Computed values

r²SCAN predicts that the (010) surface of Sc2Te3 (P21/m) (6.1 Å film) has a surface energy of 0.65 J/m^2.
GGA-PBEsol gives the PuIn(110) surface (P4/mmm, No. 123) (8.8 Å film) a surface energy of 1.11 J/m^2.
r²SCAN gives the Ca₃Pd₂Au(010) surface (Cmmm, No. 65) (7.4 Å film) a surface energy of 0.83 J/m^2.
GGA-PBEsol predicts that the (110) surface of MnCu2Al Heusler alloy (Fm-3m) (6.2 Å film) has a surface energy of 1.78 J/m^2.